DFT (PBEsol) run on F6NiZr (R-3), neutral vacant zirconium site, 32-atom cell (remark: doubtful) finished: net spin moment of the cell = 6 μB, largest spin moment on one atom = 1.656 μB
DFT (PBEsol) run on GaAl5As3Sb3 (Cm), neutral Sb vacancy (site 3 of 3), 24-atom cell (remark: doubtful: it relaxed to a cell whose proportions differ from the given one's by over 8%) finished: net spin moment of the cell = 0.332 μB, largest spin moment on one atom = 0.032 μB